First-principles data

Crystal; Space group; Case; Functional; Remark; Result
reaction Mo(Cp)* + O* → Mo* + cyclo[CH(O)CHCHCHCH]* on Mo(321); -; -; r²SCAN+rVV10//rev-vdW-DF2; this method puts whole depositions too far uphill; ΔE_rxn (species adsorbed separately) 1.86 eV
wurtzite GaN; P63mc; Zn on Ga's site, net spin 1 μB at charge 0 and 0 μB at charge -1; r²SCAN + one-dimensional multiphonon theory with HSE06 coupling; "depends on the cell's size; from an extrapolated curve; near or past the s-wave limit, so it only shows fast capture; such values missed their lab check badly, and real capture can be far faster"; direct nonradiative multiphonon hole capture cross section at room temperature, initial charge state -1 4.1e-13 cm²
the reaction CH3NH2* → CH3NH* + H* on Si-terminated C54-TiSi2(111); -; -; RPBE//rev-vdW-DF2; not checked against measurements; ΔE_rxn (species adsorbed separately) -0.21 eV
a shorted capacitor of polar (Pca21) ZrO2 (111) between Rh(111) electrodes; -; 6 cation planes thick, fcc Rh strained to fit the film, abrupt single-domain model, polarization counted from cubic fluorite; PBEsol on r²SCAN+rVV10 geometries; "the same calculation in r2SCAN+rVV10 missed its lab check; includes any change in the interface's bonding"; change in electron barrier height on polarisation reversal (pointing away from the electrode minus towards it) -0.11 eV